Computed values

rhombohedral Sb [R-3m]
functional: DFT-PBEsol
elastic modulus C44: 41.08 GPa
Voigt-Reuss-Hill Poisson ratio ν_VRH: 0.236
polycrystalline longitudinal elastic wave velocity v_l: 3.493 km s⁻¹
transverse acoustic velocity v_T in polycrystalline form: 2.054 km s⁻¹
elastic-constant Debye temperature T_D: 218.6 K
measured: C44 39.6 GPa (trigonal, single crystal, 298 K), Poisson's ratio 0.33 (293 K), longitudinal speed of sound 3.4 km/s (solid, probably near melting point), transverse speed of sound 1.73 km/s (293 K), Debye temperature 211 K (low-temperature value)